First-principles data

1. AlAuCa in P4/nmm, (100) face, film 19.3 angstroms in thickness: GGA-PBEsol work function φ 3.63 eV